Relaxed structures from a DFT study of these cases:
- HfCl4 adsorbed on a full inhibitor layer of (dimethylamino)trimethylsilane (bound by SiMe3(NMe2) + H* → SiC3H9* + C2H7N; 3.4 per nm²) on Si(100)-(2×1), with one OH and one H on each dimer, and every OH on the same side of the row
- the reaction O-[C3H9Si]* + HfCl4 → O-HfCl3* + [C3H9Si]Cl at a full inhibitor layer of (dimethylamino)trimethylsilane (bound by SiMe3(NMe2) + H* → SiC3H9* + C2H7N; 3.4 per nm²) on Si(100)-(2×1), with one OH and one H on each dimer, and every OH on the same side of the row
- HfCl4 adsorbed on a full inhibitor layer of (dimethylamino)trimethylsilane (bound by SiMe3(NMe2) + H* → SiC3H9* + C2H7N; 3.4 per nm²), less one molecule per cell, on Si(100)-(2×1), with one OH and one H on each dimer, and every OH on the same side of the row
- the reaction O-H* + HfCl4 → O-HfCl3* + HCl at a full inhibitor layer of (dimethylamino)trimethylsilane (bound by SiMe3(NMe2) + H* → SiC3H9* + C2H7N; 3.4 per nm²), less one molecule per cell, on Si(100)-(2×1), with one OH and one H on each dimer, and every OH on the same side of the row
- the reaction O-[C3H9Si]* + HfCl4 → O-HfCl3* + [C3H9Si]Cl at a full inhibitor layer of (dimethylamino)trimethylsilane (bound by SiMe3(NMe2) + H* → SiC3H9* + C2H7N; 3.4 per nm²), less one molecule per cell, on Si(100)-(2×1), with one OH and one H on each dimer, and every OH on the same side of the row

They can include metastable forms and reference structures, such as a clean host or a free molecule. Learned potentials proposed many of the starting structures, and made any amorphous part.

A slab (C12Cl4H56HfO4Si60), relaxed in r2SCAN+rVV10 with the first 32 atoms held:
137
Lattice="10.8715 0 0 0 10.8715 0 0 0 32.5" pbc="T T F"
H 0.806 0.806 6.005
H 6.239 0.804 6
H 1.912 1.912 6.005
H 7.35 1.914 6
H 3.524 3.524 6.005
H 8.957 3.522 6
H 4.63 4.63 6.005
H 10.068 4.632 6
H 0.804 6.239 6
H 6.242 6.242 6.005
H 7.348 7.348 6.005
H 1.914 7.35 6
H 3.522 8.957 6
H 8.959 8.959 6.005
H 4.632 10.068 6
H 10.066 10.066 6.005
Si 0 0 6.928
Si 5.436 0 6.928
Si 2.718 2.718 6.928
Si 8.154 2.718 6.928
Si 0 5.436 6.928
Si 5.436 5.436 6.928
Si 2.718 8.154 6.928
Si 8.154 8.154 6.928
Si 4.077 1.359 8.287
Si 9.513 1.359 8.287
Si 1.359 4.077 8.287
Si 6.795 4.077 8.287
Si 4.077 6.795 8.287
Si 9.513 6.795 8.287
Si 1.359 9.513 8.287
Si 6.795 9.513 8.287
Si 8.129 0.024 9.638
Si 5.455 2.698 9.646
Si 10.852 2.737 9.635
Si 2.694 5.46 9.638
Si 0.019 8.134 9.646
Si 5.417 8.173 9.635
Si 8.177 5.413 9.655
Si 2.741 10.848 9.655
Si 1.35 1.366 10.928
Si 4.07 4.084 10.92
Si 6.788 6.804 10.928
Si 9.506 9.52 10.919
Si 6.797 1.357 11.075
Si 9.528 4.062 11.08
Si 1.361 6.793 11.075
Si 4.092 9.497 11.08
Si 10.857 0.007 12.245
Si 2.71 2.73 12.243
Si 5.424 5.444 12.243
Si 8.147 8.169 12.246
Si 8.175 2.693 12.473
Si 0.025 5.417 12.474
Si 2.737 8.129 12.474
Si 5.461 10.851 12.474
Si 4.012 1.408 13.678
Si 6.746 4.142 13.678
Si 9.448 6.847 13.681
Si 1.307 9.577 13.68
Si 9.572 1.269 13.777
Si 1.449 4.015 13.773
Si 4.14 6.706 13.773
Si 6.886 9.454 13.778
Si 2.201 0.516 14.887
Si 4.99 3.164 14.87
Si 7.638 5.952 14.887
Si 10.422 8.604 14.878
Si 0.517 2.199 14.959
Si 3.29 4.865 15.016
Si 5.955 7.637 14.959
Si 8.722 10.304 15.032
H 10.3 5.438 16.044
H 2.715 8.727 16.043
H 4.817 0.061 16.157
H 5.423 2.731 16.228
H 8.088 3.343 16.163
H 10.852 8.174 16.238
H 2.5 0.215 16.312
H 7.938 5.655 16.312
O 0.226 2.478 16.554
O 2.994 5.161 16.609
O 5.675 7.926 16.554
O 8.429 10.598 16.629
C 10.58 5.212 17.076
C 2.941 8.445 17.074
H 8.213 1.964 17.238
C 8.387 3.037 17.167
H 0.777 5.403 17.165
H 2.749 7.376 17.161
C 5.117 10.637 17.164
H 6.19 10.812 17.24
Si 10.162 3.457 17.506
Si 4.696 8.863 17.505
H 10.048 5.916 17.718
H 9.243 7.728 17.698
H 2.238 8.976 17.718
H 0.428 9.79 17.697
H 3.92 2.296 17.762
H 5.859 4.24 17.755
H 4.607 0.43 17.864
H 2.189 2.548 17.924
H 7.725 3.543 17.872
H 5.605 5.97 17.933
H 0.131 0.602 18.097
Si 3.479 4.675 18.125
H 7.558 8.021 18.093
Si 8.913 10.114 18.145
C 3.162 2.852 18.313
C 5.302 4.994 18.313
C 8.581 8.296 18.352
C 10.73 10.449 18.353
C 10.549 3.14 19.305
H 1.437 5.461 19.331
H 2.674 6.716 19.322
C 5.012 8.477 19.304
H 6.873 0.027 19.36
C 7.946 0.205 19.427
H 8.117 1.28 19.358
H 3.224 2.546 19.361
H 5.609 4.922 19.36
C 2.51 5.641 19.396
H 8.774 7.977 19.381
H 0.178 10.254 19.382
H 0.742 3.216 19.525
H 4.918 7.415 19.528
H 10.207 2.162 19.643
H 5.997 8.803 19.638
H 10.033 3.894 19.907
H 4.27 9.008 19.907
H 2.835 5.328 20.394
H 8.286 10.741 20.412
Cl 4.644 0.829 21.304
Cl 7.336 3.513 21.312
Hf 6.319 1.836 22.522
Cl 7.857 0.299 23.288
Cl 5.339 2.812 24.358

A slab (C12Cl4H56HfO4Si60), relaxed in r2SCAN+rVV10 with the first 32 atoms held:
137
Lattice="10.8715 0 0 0 10.8715 0 0 0 32.5" pbc="T T F"
H 0.806 0.806 6.005
H 6.239 0.804 6
H 1.912 1.912 6.005
H 7.35 1.914 6
H 3.524 3.524 6.005
H 8.957 3.522 6
H 4.63 4.63 6.005
H 10.068 4.632 6
H 0.804 6.239 6
H 6.242 6.242 6.005
H 7.348 7.348 6.005
H 1.914 7.35 6
H 3.522 8.957 6
H 8.959 8.959 6.005
H 4.632 10.068 6
H 10.066 10.066 6.005
Si 0 0 6.928
Si 5.436 0 6.928
Si 2.718 2.718 6.928
Si 8.154 2.718 6.928
Si 0 5.436 6.928
Si 5.436 5.436 6.928
Si 2.718 8.154 6.928
Si 8.154 8.154 6.928
Si 4.077 1.359 8.287
Si 9.513 1.359 8.287
Si 1.359 4.077 8.287
Si 6.795 4.077 8.287
Si 4.077 6.795 8.287
Si 9.513 6.795 8.287
Si 1.359 9.513 8.287
Si 6.795 9.513 8.287
Si 8.13 0.024 9.637
Si 5.456 2.699 9.646
Si 10.852 2.737 9.635
Si 2.694 5.46 9.637
Si 0.02 8.134 9.646
Si 5.416 8.173 9.634
Si 8.177 5.412 9.655
Si 2.741 10.848 9.655
Si 1.351 1.367 10.927
Si 4.071 4.085 10.92
Si 6.786 6.802 10.927
Si 9.506 9.521 10.918
Si 6.799 1.357 11.075
Si 9.528 4.061 11.08
Si 1.362 6.792 11.075
Si 4.092 9.497 11.08
Si 10.857 0.009 12.244
Si 2.712 2.732 12.243
Si 5.421 5.445 12.247
Si 8.146 8.168 12.241
Si 8.175 2.694 12.476
Si 0.025 5.415 12.473
Si 2.738 8.128 12.476
Si 5.462 10.851 12.471
Si 4.014 1.409 13.677
Si 6.743 4.143 13.681
Si 9.446 6.846 13.675
Si 1.306 9.577 13.678
Si 9.575 1.268 13.778
Si 1.45 4.015 13.774
Si 4.138 6.705 13.781
Si 6.885 9.451 13.771
Si 2.207 0.513 14.884
Si 4.987 3.164 14.876
Si 7.639 5.954 14.886
Si 10.42 8.601 14.872
Si 0.526 2.195 14.958
Si 3.288 4.862 15.027
Si 5.958 7.639 14.961
Si 8.719 10.301 15.025
H 8.147 3.288 16.007
H 10.357 5.449 16.014
H 2.733 8.733 15.996
H 4.924 0.032 16.075
H 5.412 2.735 16.237
H 10.852 8.165 16.228
H 2.511 0.219 16.308
H 7.945 5.656 16.31
O 0.245 2.482 16.557
O 2.99 5.145 16.623
O 5.681 7.934 16.557
O 8.416 10.592 16.62
C 8.381 3.024 17.04
C 2.945 8.455 17.031
H 8.208 1.954 17.142
C 10.576 5.217 17.058
H 2.77 7.383 17.112
C 5.12 10.655 17.12
H 0.767 5.406 17.21
H 6.174 10.858 17.303
Si 10.134 3.463 17.455
Si 4.692 8.887 17.483
H 0.415 9.936 17.497
H 4.525 0.462 17.733
H 7.674 3.553 17.68
H 5.85 4.354 17.695
H 10.008 5.916 17.673
H 9.319 7.733 17.744
H 2.22 8.972 17.661
H 3.892 2.313 17.804
H 7.61 8.01 18.046
H 2.174 2.568 18.066
H 5.576 6.049 18.06
Si 8.928 10.122 18.133
H 0.137 0.642 18.208
Si 3.472 4.699 18.152
C 5.293 5.035 18.34
C 10.751 10.458 18.291
C 3.168 2.879 18.391
C 8.615 8.302 18.352
H 2.527 6.755 19.227
H 0.259 10.085 19.247
H 7.997 1.287 19.267
C 10.426 3.155 19.279
C 4.991 8.538 19.292
C 7.969 0.208 19.418
H 3.294 2.593 19.44
H 5.617 4.857 19.37
H 1.435 5.388 19.416
C 2.486 5.679 19.398
H 8.76 8.004 19.395
H 0.609 3.22 19.55
H 6.921 10.78 19.462
H 10.048 2.18 19.587
H 4.694 7.532 19.585
H 6.033 8.676 19.581
H 9.882 3.926 19.833
H 4.391 9.242 19.88
H 8.409 0.003 20.399
H 2.893 5.487 20.394
Cl 0.581 0.709 21.875
Cl 8.24 2.734 22.306
Cl 0.753 4.462 22.563
Hf 10.453 2.509 22.913
Cl 10.496 2.092 25.172

A slab (C12Cl4H56HfO4Si60), relaxed in r2SCAN+rVV10 with the first 32 atoms held:
137
Lattice="10.8715 0 0 0 10.8715 0 0 0 32.5" pbc="T T F"
H 0.806 0.806 6.005
H 6.239 0.804 6
H 1.912 1.912 6.005
H 7.35 1.914 6
H 3.524 3.524 6.005
H 8.957 3.522 6
H 4.63 4.63 6.005
H 10.068 4.632 6
H 0.804 6.239 6
H 6.242 6.242 6.005
H 7.348 7.348 6.005
H 1.914 7.35 6
H 3.522 8.957 6
H 8.959 8.959 6.005
H 4.632 10.068 6
H 10.066 10.066 6.005
Si 0 0 6.928
Si 5.436 0 6.928
Si 2.718 2.718 6.928
Si 8.154 2.718 6.928
Si 0 5.436 6.928
Si 5.436 5.436 6.928
Si 2.718 8.154 6.928
Si 8.154 8.154 6.928
Si 4.077 1.359 8.287
Si 9.513 1.359 8.287
Si 1.359 4.077 8.287
Si 6.795 4.077 8.287
Si 4.077 6.795 8.287
Si 9.513 6.795 8.287
Si 1.359 9.513 8.287
Si 6.795 9.513 8.287
Si 8.129 0.025 9.639
Si 5.455 2.699 9.647
Si 10.851 2.738 9.636
Si 2.694 5.46 9.639
Si 0.02 8.134 9.646
Si 5.416 8.173 9.636
Si 8.176 5.413 9.657
Si 2.741 10.848 9.656
Si 1.351 1.367 10.929
Si 4.071 4.085 10.922
Si 6.786 6.802 10.931
Si 9.506 9.519 10.92
Si 6.797 1.357 11.077
Si 9.526 4.062 11.082
Si 1.362 6.792 11.077
Si 4.092 9.498 11.083
Si 10.857 0.007 12.246
Si 2.711 2.731 12.246
Si 8.147 8.167 12.247
Si 5.422 5.443 12.252
Si 8.172 2.693 12.48
Si 0.024 5.416 12.476
Si 2.739 8.129 12.478
Si 5.461 10.852 12.479
Si 4.012 1.411 13.683
Si 6.743 4.14 13.689
Si 9.448 6.845 13.682
Si 1.308 9.578 13.681
Si 9.571 1.266 13.778
Si 1.447 4.014 13.775
Si 4.138 6.705 13.783
Si 6.888 9.452 13.779
Si 2.204 0.514 14.889
Si 4.982 3.168 14.885
Si 7.641 5.95 14.894
Si 10.424 8.601 14.878
Si 0.516 2.197 14.96
Si 3.278 4.868 15.03
Si 5.958 7.637 14.965
Si 8.722 10.304 15.037
H 4.919 0.002 16.044
H 10.305 5.447 16.078
H 2.711 8.725 16.059
H 5.408 2.739 16.247
H 8.105 3.314 16.152
H 10.863 8.166 16.233
H 2.505 0.215 16.313
H 7.942 5.653 16.319
O 0.229 2.479 16.555
O 2.968 5.16 16.622
O 5.683 7.932 16.56
O 8.429 10.602 16.633
C 10.566 5.21 17.113
C 2.952 8.462 17.092
C 5.124 10.655 17.096
C 8.384 3.037 17.172
H 0.756 5.422 17.232
H 2.767 7.394 17.2
H 6.176 0.004 17.27
H 8.188 1.971 17.277
Si 10.162 3.446 17.516
Si 4.711 8.892 17.497
H 0.431 9.842 17.611
H 4.518 0.466 17.692
H 5.855 4.346 17.727
H 9.306 7.733 17.699
H 2.256 9.001 17.737
H 7.723 3.583 17.849
H 10.001 5.887 17.755
H 4.029 2.328 17.93
H 2.277 2.524 17.869
H 5.557 6.061 17.973
Si 3.467 4.701 18.142
H 7.606 7.992 18.059
Si 8.925 10.112 18.144
H 0.142 0.613 18.156
C 5.282 5.063 18.316
C 8.618 8.288 18.337
C 10.746 10.443 18.332
C 3.187 2.872 18.361
C 10.557 3.103 19.307
H 2.605 6.733 19.327
C 5.043 8.556 19.304
H 0.216 10.162 19.333
H 6.89 0.01 19.383
C 7.964 0.19 19.433
H 8.12 1.267 19.36
H 3.129 2.605 19.419
H 5.597 4.96 19.357
H 1.422 5.429 19.384
C 2.489 5.653 19.418
H 8.799 7.974 19.37
H 0.755 3.15 19.514
H 10.199 2.129 19.643
H 4.766 7.544 19.6
H 6.088 8.708 19.576
H 10.073 3.866 19.924
H 4.444 9.251 19.901
H 2.852 5.363 20.409
H 8.306 10.747 20.424
Cl 7.928 5.472 21.101
Cl 5.62 2.511 21.177
Hf 7.266 3.636 22.326
Cl 9.054 2.241 22.708
Cl 6.42 4.35 24.342

A slab (C9Cl4H48HfO4Si59), relaxed in r2SCAN+rVV10 with the first 32 atoms held:
125
Lattice="10.8715 0 0 0 10.8715 0 0 0 30" pbc="T T F"
H 0.806 0.806 6.005
H 6.239 0.804 6
H 1.912 1.912 6.005
H 7.35 1.914 6
H 3.524 3.524 6.005
H 8.957 3.522 6
H 4.63 4.63 6.005
H 10.068 4.632 6
H 0.804 6.239 6
H 6.242 6.242 6.005
H 7.348 7.348 6.005
H 1.914 7.35 6
H 3.522 8.957 6
H 8.959 8.959 6.005
H 4.632 10.068 6
H 10.066 10.066 6.005
Si 0 0 6.928
Si 5.436 0 6.928
Si 2.718 2.718 6.928
Si 8.154 2.718 6.928
Si 0 5.436 6.928
Si 5.436 5.436 6.928
Si 2.718 8.154 6.928
Si 8.154 8.154 6.928
Si 4.077 1.359 8.287
Si 9.513 1.359 8.287
Si 1.359 4.077 8.287
Si 6.795 4.077 8.287
Si 4.077 6.795 8.287
Si 9.513 6.795 8.287
Si 1.359 9.513 8.287
Si 6.795 9.513 8.287
Si 8.123 0.033 9.635
Si 5.454 2.704 9.649
Si 10.85 2.738 9.636
Si 2.7 5.456 9.64
Si 0.027 8.133 9.641
Si 5.416 8.171 9.638
Si 8.171 5.412 9.657
Si 2.743 10.844 9.654
Si 1.351 1.362 10.921
Si 4.076 4.087 10.938
Si 6.778 6.795 10.937
Si 9.51 9.526 10.896
Si 6.792 1.366 11.08
Si 9.516 4.057 11.08
Si 1.374 6.792 11.071
Si 4.095 9.498 11.085
Si 10.853 0.007 12.231
Si 2.722 2.709 12.244
Si 8.159 8.173 12.211
Si 5.42 5.443 12.288
Si 8.162 2.698 12.494
Si 0.024 5.417 12.451
Si 2.745 8.128 12.483
Si 5.459 10.86 12.478
Si 9.456 6.852 13.641
Si 4.004 1.397 13.713
Si 1.427 3.992 13.741
Si 6.748 4.149 13.736
Si 6.909 9.459 13.734
Si 1.304 9.581 13.658
Si 9.572 1.261 13.77
Si 4.152 6.735 13.828
Si 2.181 0.495 14.904
Si 4.972 3.163 14.919
Si 7.677 5.982 14.892
Si 10.429 8.595 14.85
Si 0.494 2.201 14.974
Si 3.267 4.843 14.965
Si 5.993 7.693 14.98
Si 8.726 10.294 15.023
H 8.09 3.354 16.108
H 0.003 8.14 16.197
H 2.731 8.592 16.235
H 2.483 0.092 16.295
H 4.722 0.226 16.324
H 5.286 2.77 16.329
H 8.114 5.687 16.274
H 10.583 5.551 16.385
O 0.147 2.565 16.527
O 5.757 8.155 16.52
O 8.426 10.576 16.61
O 2.853 4.985 16.652
H 1.892 5.032 16.785
H 8.138 1.937 17.142
C 8.309 3.014 17.123
H 6.215 0.062 17.232
C 3.042 8.438 17.272
C 5.138 10.771 17.28
C 10.498 5.207 17.421
H 2.94 7.375 17.501
Si 10.062 3.398 17.591
Cl 5.687 5.39 17.617
Si 4.795 8.974 17.592
H 0.437 9.713 17.605
H 9.363 7.748 17.696
H 7.589 3.489 17.792
H 0.19 0.554 17.91
H 9.713 5.808 17.885
H 2.347 8.983 17.913
H 0.536 5.457 17.979
H 7.651 7.971 18.04
H 4.725 0.545 18.055
Cl 2.703 2.241 18.123
Si 8.947 10.11 18.13
C 10.779 10.426 18.239
C 8.655 8.284 18.329
Hf 3.91 4.191 18.568
H 8.141 1.286 19.322
H 0.276 10.29 19.261
H 6.943 0.006 19.409
C 8.014 0.209 19.418
C 10.399 2.954 19.366
H 8.831 7.969 19.362
C 5.208 8.531 19.352
H 5.069 7.467 19.548
H 10.38 1.886 19.574
H 6.222 8.797 19.646
H 0.487 3.346 19.702
Cl 2.574 5.582 19.857
H 9.619 3.421 19.977
H 4.521 9.078 20.007
Cl 5.275 3.201 20.183
H 8.393 10.793 20.404

A slab (C9Cl4H48HfO4Si59), relaxed in r2SCAN+rVV10 with the first 32 atoms held:
125
Lattice="10.8715 0 0 0 10.8715 0 0 0 30" pbc="T T F"
H 0.806 0.806 6.005
H 6.239 0.804 6
H 1.912 1.912 6.005
H 7.35 1.914 6
H 3.524 3.524 6.005
H 8.957 3.522 6
H 4.63 4.63 6.005
H 10.068 4.632 6
H 0.804 6.239 6
H 6.242 6.242 6.005
H 7.348 7.348 6.005
H 1.914 7.35 6
H 3.522 8.957 6
H 8.959 8.959 6.005
H 4.632 10.068 6
H 10.066 10.066 6.005
Si 0 0 6.928
Si 5.436 0 6.928
Si 2.718 2.718 6.928
Si 8.154 2.718 6.928
Si 0 5.436 6.928
Si 5.436 5.436 6.928
Si 2.718 8.154 6.928
Si 8.154 8.154 6.928
Si 4.077 1.359 8.287
Si 9.513 1.359 8.287
Si 1.359 4.077 8.287
Si 6.795 4.077 8.287
Si 4.077 6.795 8.287
Si 9.513 6.795 8.287
Si 1.359 9.513 8.287
Si 6.795 9.513 8.287
Si 8.127 0.028 9.636
Si 5.456 2.702 9.647
Si 10.85 2.737 9.637
Si 2.696 5.46 9.636
Si 0.024 8.134 9.643
Si 5.416 8.172 9.64
Si 8.172 5.412 9.659
Si 2.742 10.845 9.657
Si 1.349 1.361 10.927
Si 4.071 4.088 10.924
Si 6.78 6.799 10.939
Si 9.512 9.524 10.908
Si 6.796 1.361 11.078
Si 9.517 4.056 11.084
Si 1.37 6.794 11.073
Si 4.094 9.498 11.088
Si 10.856 0.005 12.248
Si 2.721 2.719 12.238
Si 8.159 8.172 12.227
Si 5.411 5.442 12.271
Si 8.164 2.691 12.493
Si 0.025 5.417 12.458
Si 2.74 8.129 12.488
Si 5.461 10.861 12.48
Si 4.007 1.411 13.699
Si 1.436 3.997 13.747
Si 6.729 4.139 13.71
Si 9.456 6.847 13.659
Si 1.306 9.578 13.683
Si 9.574 1.262 13.786
Si 4.145 6.725 13.818
Si 6.904 9.459 13.751
Si 2.202 0.504 14.905
Si 4.974 3.159 14.93
Si 7.657 5.958 14.871
Si 10.427 8.59 14.875
Si 0.515 2.199 14.974
Si 3.268 4.846 14.99
Si 5.992 7.667 14.968
Si 8.729 10.288 15.037
H 8.198 3.234 15.885
H 4.969 0.043 16.01
H 10.634 5.473 16.136
H 2.783 8.63 16.079
H 10.846 8.153 16.238
H 2.521 0.158 16.309
H 5.338 2.738 16.308
H 8.014 5.653 16.272
O 0.213 2.557 16.543
O 5.774 8.053 16.537
O 8.444 10.551 16.631
O 2.834 5.051 16.667
H 1.889 5.254 16.766
C 8.339 2.992 16.943
H 8.172 1.92 17.047
C 3.043 8.481 17.131
C 5.179 10.738 17.069
H 6.235 0.083 17.223
C 10.465 5.24 17.193
H 2.905 7.426 17.367
Si 10.052 3.442 17.487
H 7.567 3.519 17.504
H 9.646 5.879 17.524
Si 4.796 8.977 17.506
H 4.59 0.582 17.643
H 0.457 9.834 17.649
H 2.335 9.051 17.735
Cl 5.666 5.302 17.801
H 0.453 5.55 17.796
H 7.857 7.919 17.946
H 0.186 0.662 18.006
H 9.613 7.79 18.139
Si 8.963 10.154 18.168
Cl 2.817 2.336 18.28
C 10.783 10.521 18.299
C 8.725 8.329 18.469
Hf 3.721 4.43 18.75
H 7.986 1.345 19.206
C 10.3 3.106 19.298
C 5.148 8.623 19.297
H 0.266 10.352 19.32
C 7.966 0.272 19.393
H 6.92 10.834 19.419
H 8.601 8.127 19.537
H 6.212 8.646 19.533
H 10.208 2.056 19.568
H 0.399 3.461 19.647
H 4.762 7.648 19.6
Cl 2.198 5.947 19.662
H 9.532 3.657 19.852
H 4.653 9.377 19.917
H 8.377 0.106 20.393
Cl 4.749 3.812 20.745

A slab (C9H48O4Si59), relaxed in r2SCAN+rVV10 with the first 32 atoms held:
120
Lattice="10.8715 0 0 0 10.8715 0 0 0 27.5" pbc="T T F"
H 0.806 0.806 6.005
H 6.239 0.804 6
H 1.912 1.912 6.005
H 7.35 1.914 6
H 3.524 3.524 6.005
H 8.957 3.522 6
H 4.63 4.63 6.005
H 10.068 4.632 6
H 0.804 6.239 6
H 6.242 6.242 6.005
H 7.348 7.348 6.005
H 1.914 7.35 6
H 3.522 8.957 6
H 8.959 8.959 6.005
H 4.632 10.068 6
H 10.066 10.066 6.005
Si 0 0 6.928
Si 5.436 0 6.928
Si 2.718 2.718 6.928
Si 8.154 2.718 6.928
Si 0 5.436 6.928
Si 5.436 5.436 6.928
Si 2.718 8.154 6.928
Si 8.154 8.154 6.928
Si 4.077 1.359 8.287
Si 9.513 1.359 8.287
Si 1.359 4.077 8.287
Si 6.795 4.077 8.287
Si 4.077 6.795 8.287
Si 9.513 6.795 8.287
Si 1.359 9.513 8.287
Si 6.795 9.513 8.287
Si 8.128 0.026 9.642
Si 5.46 2.695 9.647
Si 10.85 2.737 9.637
Si 2.697 5.458 9.639
Si 0.017 8.139 9.646
Si 5.416 8.175 9.639
Si 2.742 10.846 9.649
Si 8.173 5.413 9.651
Si 1.352 1.357 10.921
Si 4.079 4.081 10.92
Si 6.788 6.8 10.928
Si 9.505 9.525 10.927
Si 6.798 1.356 11.087
Si 9.511 4.058 11.076
Si 1.364 6.798 11.067
Si 4.095 9.51 11.081
Si 2.729 2.705 12.227
Si 8.144 8.167 12.246
Si 10.859 0.014 12.254
Si 5.432 5.437 12.25
Si 0.012 5.42 12.445
Si 8.165 2.696 12.495
Si 2.739 8.141 12.464
Si 5.458 10.859 12.494
Si 4.018 1.422 13.717
Si 1.437 4 13.7
Si 6.733 4.138 13.717
Si 9.451 6.842 13.673
Si 1.313 9.582 13.681
Si 9.579 1.277 13.796
Si 4.142 6.719 13.753
Si 6.881 9.444 13.783
Si 2.201 0.512 14.905
Si 4.951 3.206 14.932
Si 3.235 4.886 14.946
Si 7.654 5.953 14.898
Si 10.423 8.602 14.865
Si 0.533 2.225 14.964
Si 5.949 7.628 14.974
Si 8.715 10.304 15.028
H 8.251 3.356 16.161
H 10.865 8.151 16.215
H 4.822 10.814 16.191
H 2.492 0.181 16.326
H 5.305 2.844 16.337
H 7.996 5.66 16.316
H 2.598 8.515 16.317
O 0.299 2.607 16.546
O 2.846 5.163 16.537
H 10.631 5.628 16.506
O 5.641 7.899 16.561
O 8.405 10.603 16.619
H 1.904 5.23 16.722
C 8.448 3.053 17.192
C 5.074 10.59 17.231
H 8.225 1.989 17.254
C 2.934 8.361 17.346
H 6.131 10.825 17.353
C 10.581 5.241 17.529
Si 10.218 3.413 17.627
H 2.783 7.309 17.591
Si 4.719 8.8 17.597
H 0.424 9.71 17.634
H 9.345 7.742 17.694
H 7.74 3.595 17.824
H 4.491 0.401 17.855
H 0.176 0.555 17.91
H 9.775 5.786 18.024
H 7.628 7.986 17.986
H 2.3 8.967 17.995
H 0.625 5.506 18.068
Si 8.929 10.112 18.121
C 8.626 8.287 18.306
C 10.759 10.432 18.251
H 8.766 7.971 19.344
C 5.164 8.325 19.344
H 0.239 10.31 19.28
C 7.994 0.18 19.436
H 8.112 1.26 19.359
C 10.677 2.894 19.357
H 6.926 10.832 19.425
H 0.889 2.956 19.486
H 5.073 7.243 19.468
H 10.363 1.887 19.621
H 6.171 8.615 19.639
H 4.463 8.796 20.039
H 10.221 3.583 20.073
H 8.38 10.747 20.414

A slab (C9H48O4Si59), relaxed in r2SCAN+rVV10 with the first 32 atoms held:
120
Lattice="10.8715 0 0 0 10.8715 0 0 0 27.5" pbc="T T F"
H 0.806 0.806 6.005
H 6.239 0.804 6
H 1.912 1.912 6.005
H 7.35 1.914 6
H 3.524 3.524 6.005
H 8.957 3.522 6
H 4.63 4.63 6.005
H 10.068 4.632 6
H 0.804 6.239 6
H 6.242 6.242 6.005
H 7.348 7.348 6.005
H 1.914 7.35 6
H 3.522 8.957 6
H 8.959 8.959 6.005
H 4.632 10.068 6
H 10.066 10.066 6.005
Si 0 0 6.928
Si 5.436 0 6.928
Si 2.718 2.718 6.928
Si 8.154 2.718 6.928
Si 0 5.436 6.928
Si 5.436 5.436 6.928
Si 2.718 8.154 6.928
Si 8.154 8.154 6.928
Si 4.077 1.359 8.287
Si 9.513 1.359 8.287
Si 1.359 4.077 8.287
Si 6.795 4.077 8.287
Si 4.077 6.795 8.287
Si 9.513 6.795 8.287
Si 1.359 9.513 8.287
Si 6.795 9.513 8.287
Si 8.128 0.026 9.642
Si 5.458 2.693 9.647
Si 10.851 2.738 9.639
Si 8.18 5.412 9.649
Si 2.696 5.456 9.639
Si 0.014 8.137 9.646
Si 5.417 8.175 9.637
Si 2.741 10.852 9.651
Si 1.354 1.367 10.929
Si 4.073 4.075 10.919
Si 6.798 6.802 10.92
Si 9.501 9.521 10.927
Si 6.798 1.356 11.087
Si 9.516 4.059 11.081
Si 1.355 6.79 11.067
Si 4.096 9.514 11.076
Si 10.86 0.01 12.246
Si 5.45 5.424 12.226
Si 2.717 2.722 12.251
Si 8.139 8.168 12.255
Si 2.734 8.142 12.444
Si 8.167 2.695 12.493
Si 0.013 5.415 12.465
Si 5.458 10.86 12.496
Si 4.016 1.42 13.717
Si 6.733 4.135 13.716
Si 4.155 6.718 13.696
Si 9.443 6.842 13.682
Si 1.312 9.575 13.673
Si 9.582 1.273 13.783
Si 1.435 4.013 13.755
Si 6.878 9.448 13.798
Si 2.202 0.5 14.898
Si 4.948 3.203 14.93
Si 3.269 4.922 14.944
Si 7.641 5.953 14.904
Si 10.425 8.602 14.866
Si 0.526 2.204 14.975
Si 5.928 7.62 14.963
Si 8.724 10.311 15.029
H 8.208 3.319 16.186
H 0.006 8.161 16.215
H 4.798 10.768 16.152
H 2.494 0.159 16.317
H 5.31 2.851 16.335
H 10.496 5.547 16.289
H 7.971 5.661 16.324
O 2.982 5.32 16.53
O 5.538 7.845 16.546
H 2.517 8.404 16.514
O 0.251 2.508 16.561
O 8.426 10.622 16.621
H 3.041 6.259 16.733
C 8.431 3.084 17.231
C 5.104 10.573 17.183
H 6.17 10.792 17.238
C 10.664 5.222 17.319
H 8.19 2.031 17.371
H 0.848 5.374 17.546
C 2.91 8.451 17.534
Si 10.222 3.441 17.59
H 9.308 7.732 17.621
Si 4.739 8.807 17.626
H 0.413 9.677 17.707
H 4.569 0.415 17.814
H 7.751 3.682 17.843
H 7.596 7.974 17.921
H 0.167 0.524 17.991
H 10.067 5.863 17.969
H 2.374 9.259 18.035
H 2.638 7.536 18.07
Si 8.913 10.095 18.123
C 8.594 8.265 18.249
C 10.738 10.398 18.314
H 6.891 0.061 19.346
C 10.698 3.011 19.34
H 8.73 7.909 19.275
C 7.972 0.158 19.437
H 8.21 1.222 19.44
C 5.261 8.354 19.357
H 0.179 10.263 19.353
H 0.907 3.114 19.468
H 5.204 7.27 19.49
H 10.417 2.002 19.64
H 6.267 8.673 19.621
H 10.217 3.71 20.03
H 4.569 8.809 20.071
H 8.257 10.629 20.415
